Simulation summary

1. C2H6Cl5TaS (Cmc21, orthorhombic): HSE06+D3(BJ) (remark: doubtful) CBM effective mass 4.29 m_e
2. Ga6AsSb5 (Pmm2, orthorhombic): r2SCAN (remark: doubtful: the gap is so narrow that the bands may be inverted) CBM effective mass 0.02 m_e
3. SbS2 (C2/m, monoclinic): rev-vdW-DF2 CBM effective mass 0.44 m_e
4. S (Cmcm, orthorhombic), under 3 GPa: TASK (remark: doubtful) CBM effective mass 0.60 m_e
5. Ga3BP4 (I-42m, tetragonal): GLLB-SC CBM effective mass 0.32 m_e
6. Ga2AgS3Br (Cm, monoclinic): r2SCAN CBM effective mass 0.26 m_e
7. Hg3BeS4 (P-43m, cubic): rSCAN CBM effective mass 0.11 m_e
8. C5N4 (R3c, rhombohedral): HLE17 (remark: doubtful) CBM effective mass 5.19 m_e